First-principles data

scandium monoselenide [P6₃/mmc] (spin-orbit: if heavy) was studied in r2SCAN with the coupling to phonons, where its Sommerfeld coefficient γ (r2SCAN, SOC-corrected where applicable) equals 3.78 mJ/(mol K²).
Within r2SCAN with the coupling to phonons, Sc₃AlO [Pm-3m] (spin-orbit: if heavy) is found to have a Sommerfeld coefficient γ (r2SCAN, SOC-corrected where applicable) of 10.64 mJ/(mol K²).